## β-Si3N4(0001) with 6.0 Cl and 6.0 NH per nm², RuO4 adsorbed, 1.50 nm² cell
r2SCAN+rVV10 results
remark: not checked against measurements
E_ads of the molecule (negative = bound): -0.28 eV